DFT results

According to r²SCAN with half a core hole, an O atom (neighbours Ga at 1.83 Å (which has 4 O), Ga at 1.84 Å (5 O), Zn at 2.02 Å (4 O)) in a-GaZnO (Ga:Zn = 2:1) (defect-free, melt-quenched sample 4, broadened by 1 eV, energy scale aligned to the experimental peak of ZnO) (remark: not checked against measurements; a learned potential made the glass) has an O K-edge σ_abs at peak 1 of 2 of 1.32 Mb and a σ_peak (O K-edge, 2nd of 2 peaks) of 0.43 Mb.

According to r²SCAN with a full core hole, an O atom (neighbours Ga at 1.80 Å (which has 4 O), In at 2.13 Å (5 O), In at 2.20 Å (5 O); 2.74 Å from the defect) at an O vacancy (charge 0; the missing O was bonded to 2 In and 2 Ga; nearest metals Ga at 1.8 Å, In at 1.9 Å, Ga at 2.4 Å, In at 2.6 Å and Ga at 3.4 Å) in underdense amorphous InGaZnO4 of density 5.53 g/cm³ (smeared by 1 eV, energy axis anchored to the peak position measured for ZnO) (remark: not checked against measurements; a learned potential made the glass) has an O K-edge σ_abs at peak 1 of 3 of 1.19 Mb, a σ_peak (O K-edge, 2nd of 3 peaks) of 0.99 Mb and an O K-edge absorption cross section at the 3rd of 3 peaks of 0.40 Mb.